compound	case	method	r(O–nearest Ru) [Å]
CsCl-type RuSi(110) slab with one O-for-Ru substitution 0.2 Å below its Ru/Si-terminated surface	off-site relaxation of O	rev-vdW-DF2	2.08